Computed values

Formula, Space group, System, Method, Remark, Result
InGaPAs, Cm, "uniaxial ε_[010] = +1.5%, ε⊥ = 0", PBEsol, -, mean nearest-neighbor separation 2.446 angstrom; d_min(P–first shell) 2.363 angstrom; maximum first-shell bond length around phosphorus 2.563 angstrom
Pt₂IrNiSi₄, Pm, "uniaxial ε_[001] = +3%, ε⊥ = 0", PBE, -, mean nearest-neighbor separation 2.416 angstrom; d_min(Ni–first shell) 2.395 angstrom; maximum first-shell bond length around nickel 2.995 angstrom
WReS₄, -, "two-dimensional (2D) nanosheet, +2% in-plane uniaxial strain perpendicular to the shortest lattice vector, other dimensions fixed", LDA, -, mean nearest-neighbor separation 2.369 angstrom; thickness d from the bottommost to the topmost atom 3.257 angstrom; d_min(S–first shell) 2.356 angstrom; maximum first-shell bond length around sulfur 2.440 angstrom
Pt₅RuGe₂Si, Pm, "ε_biax = +2% in the (100) plane, all other strains zero", PBE, -, mean nearest-neighbor separation 2.458 angstrom; d_min(Si–first shell) 2.365 angstrom; maximum first-shell bond length around silicon 2.586 angstrom
YScGaN₃, Pmmm, using the YScAlN₃ cell parameters, PBE, -, mean nearest-neighbor separation 2.216 angstrom; average of the 6 shortest interatomic distances from the Ga site 2.239 angstrom
ReTiMo2Te8, Pmm2, +3.38% shear strain between [100] and [010], rVV10, -, mean nearest-neighbor separation 2.756 angstrom; d_min(Re–first shell) 2.737 angstrom; maximum first-shell bond length around rhenium 2.750 angstrom
Mo₂SSe₃, P2/m, under +4.5% shear between [010] and [001], r²SCAN+D3(BJ), -, mean nearest-neighbor separation 2.461 angstrom; d_min(Se–first shell) 2.517 angstrom; maximum first-shell bond length around selenium 2.533 angstrom
HfZrBi₂Br₂, -, "two-dimensional (2D) nanosheet, isotropic in-plane strain of +0.5%", PBE, -, mean nearest-neighbor separation 2.849 angstrom; thickness d from the bottommost to the topmost atom 4.270 angstrom; d_min(Br–first shell) 2.760 angstrom; maximum first-shell bond length around bromine 2.761 angstrom
Mn₃Ni₃SbP₂, P-6, using the Mn₃Ni₃AsP₂ cell parameters, PBE, -, mean nearest-neighbor separation 2.298 angstrom; average of the 3 shortest interatomic distances from the Sb site 2.374 angstrom
ZnSc2S2Se2, Cmm2, on the lattice of ZnAl2S2Se2, LDA, -, mean nearest-neighbor separation 2.329 angstrom; average of the 4 shortest interatomic distances from the Sc site 2.425 angstrom
CdZn₃S₄, P3m1, "ε_biax = +3% in the (0001) plane, all other strains zero", PBEsol, -, mean nearest-neighbor separation 2.372 angstrom; d_min(S–first shell) 2.338 angstrom; maximum first-shell bond length around sulfur 2.548 angstrom
NbW₃Se₄Te₄, Pm, under +4.5% shear between [010] and [100], PBE+D3(BJ), -, mean nearest-neighbor separation 2.603 angstrom; d_min(Te–first shell) 2.708 angstrom; maximum first-shell bond length around tellurium 2.776 angstrom
CsBi, P21/c, +2.25% shear strain between [001] and [010], PBE, -, mean nearest-neighbor separation 3.490 angstrom; d_min(Bi–first shell) 3.068 angstrom; maximum first-shell bond length around bismuth 3.099 angstrom
Ta₂HfSi₆, C222, using the Ta₂VSi₆ cell parameters, PBEsol, -, mean nearest-neighbor separation 2.530 angstrom; average of the 10 shortest interatomic distances from the Hf site 2.659 angstrom
CsK₄, C2/m, using the CsRb₄ cell parameters, LDA, -, mean nearest-neighbor separation 4.550 angstrom; average of the 14 shortest interatomic distances from the K site 5.023 angstrom
BiTeCl, P6₃mc, "ε_biax = +4.5% in the (0001) plane, all other strains zero", PBE+D3(BJ), -, mean nearest-neighbor separation 3.028 angstrom; d_min(Cl–first shell) 3.008 angstrom; maximum first-shell bond length around chlorine 3.008 angstrom
Co₃Ni₃Sn₄TeS₃, Cm, "uniaxial ε_[010] = -2.4%, ε⊥ = 0", PBEsol, -, mean nearest-neighbor separation 2.306 angstrom; d_min(Sn–first shell) 2.618 angstrom; maximum first-shell bond length around tin 3.277 angstrom
wurtzite AlN, -, "ε_biax = +1.6% in the (10-10) plane, all other strains zero", PBEsol, -, mean nearest-neighbor separation 1.907 angstrom; d_min(N–first shell) 1.907 angstrom; maximum first-shell bond length around nitrogen 1.926 angstrom
HfSSe, P3m1, +1.2% shear strain between [11-20] and [1-100], PBE+D3(BJ), -, mean nearest-neighbor separation 2.593 angstrom; d_min(Hf–first shell) 2.535 angstrom; maximum first-shell bond length around hafnium 2.678 angstrom
BaPd₂CTe, P4mm, using the BaPd₂CSe cell parameters, PBEsol, -, mean nearest-neighbor separation 2.468 angstrom; average of the 5 shortest interatomic distances from the Te site 2.768 angstrom
LiCr₃O₈, Pnnm, "uniaxial ε_[001] = +2%, ε⊥ = 0", r2SCAN, not the ground state, mean nearest-neighbor separation 1.692 angstrom; d_min(Cr–first shell) 1.572 angstrom; maximum first-shell bond length around chromium 1.982 angstrom
WMoN2, P63/mmc, "+1.5% biaxial strain in the (0001) plane, other dimensions held", PBE, -, mean nearest-neighbor separation 2.197 angstrom; d_min(N–first shell) 2.186 angstrom; maximum first-shell bond length around nitrogen 2.230 angstrom
SrBrI, -, two-dimensional (2D) nanosheet, PBEsol, -, mean nearest-neighbor separation 3.118 angstrom; thickness d from the bottommost to the topmost atom 3.343 angstrom; cell length a 4.618 angstrom; average of the 6 shortest interatomic distances from the Sr site 3.150 angstrom
SnGe₁₀Si, Pm, under +0.75% shear between [001] and [010], r2SCAN, -, mean nearest-neighbor separation 2.449 angstrom; d_min(Sn–first shell) 2.565 angstrom; maximum first-shell bond length around tin 2.618 angstrom